formula & space group & functional & theoretical electronic band gap [eV] \\
\hline
Ag2CdSnSe4 & I-4 & DD-r²SCANH with spin-orbit coupling & 0.88 \\
potassium indium telluride KInTe$_2$ & No. 166 & r²SCAN+rVV10 & 0.66 \\